At the HSE06 level, SrC2-II (space group C2/c) shows a calculated band gap of 3.5 eV.

At the PBEsol level, lutetium cobalt gallium oxide (LuCoGaO4) (space group Cm, monoclinic) (at 6 GPa) shows a calculated band gap of 0.4 eV.

According to PBEsol+DMFT, molybdenum chromium boride (MoCr3B4) (space group Pm, monoclinic) has a calculated band gap of 0.0 eV.

At the HSE06+D3(BJ) level, C6H8N3O5Re (space group P-1) shows a calculated band gap of 4.5 eV.

At the optPBE-vdW level, Cd4ZnSe3STe (space group C2) (C2 order with 40% unlike pairs) shows a calculated band gap of 0.4 eV.

According to r²SCAN0, ordered In0.125Ga0.125Al0.75Sb (space group Cm, monoclinic) has a calculated band gap of 2.0 eV.

At the optB88-vdW level, lead mercury telluride (PbHg3Te4) (space group Amm2, orthorhombic) shows a calculated band gap of 0.0 eV.

At the CAM-B3LYP level, lutetium copper tin selenide (Lu3CuSnSe7) (space group P63, hexagonal) shows a calculated band gap of 4.6 eV.

At the HSE06 level, BaScSiF (space group P4/nmm) shows a calculated band gap of 1.4 eV.

At the HSEsol level, scandium indium telluride (Sc2InTe) (space group R-3m, rhombohedral) shows a calculated band gap of 0.0 eV.

At the LDA level, AgSbF4 (space group P4/mmm) shows a calculated band gap of 1.6 eV.

According to PBEsol, Ta4RhNi intermetallic (space group I422, tetragonal) (on the lattice of Ta4RhSn) has a calculated band gap of 0.0 eV.